Calculations on the reaction Ca* + NbF5(g) → [1 Nb in Ca's place, with 3 F adsorbed]* + CaF2(g) at a top Ca atom (originally bonded to 5 O) on CaO (100) surface, no adsorbates (periodic surface cell, 1.37 nm² in area) with HSE06-D3(BJ)//r²SCAN+rVV10 (remark: not checked against measurements) yield a conversion energy ΔE_conv of -1.85 eV.
With RPBE//r²SCAN+rVV10, we obtain for the reaction Ge* + 2 Al(CH3)3(g) → [2 Al in Ge's place, with 2 CH3 adsorbed]* + Ge(CH3)4(g) at a top Ge atom (originally bonded to 5 O) on bare rutile-phase GeO2(110) slab (periodic surface cell, 1.43 nm² in area) (remark: not checked against measurements; a state may be metastable; sensitive to the slab's thickness) a conversion energy ΔE_conv of -7.39 eV.
With HSE06-D3(BJ)//r²SCAN+rVV10, we obtain for the reaction Zr* + 2 GaCl3(g) → [2 Ga in Zr's place, with 2 Cl adsorbed]* + ZrCl4(g) at a top Zr atom (originally bonded to 6 O) on ZrO2(-111) (monoclinic phase, bare surface) (periodic surface cell, 1.33 nm² in area) (remark: not checked against measurements) a conversion energy ΔE_conv of -0.85 eV.